Simulation summary

compound  space group  system  theory  computed minimum direct band gap [eV]
CdBiS2Cl(100) surface  C2/m  12.7-Å-thick slab  hybrid DFT (HSE06)  1.627
Rb2OsO4(101) surface  I-42m  10.2-Å-thick slab  hybrid DFT (HSE06)  2.592
Pb4CdSTe4  R-3m  (11-20) surface, 6.6 Å film  hybrid DFT (HSE06)  0.816
BiGaO3  R-3  (11-20) surface, 5.2 Å film  HISS  5.203